Calculated properties

Compound; Space group; Method; Result
ScGe2SbS5; Cm; HSE06; average bond length from S to its 4 closest atoms 2.664 angstrom
InOF; P21/c; PBEsol; formation enthalpy -2.01 eV atom⁻¹
MgHgZn2Se4; P-4m2; r2SCAN+SOC; theoretical min. direct gap 1.113 eV
BaGa2Se2Te2; Cccm; HSE06; lowest zone-center optical phonon frequency (negative if imaginary) 30.70 cm⁻¹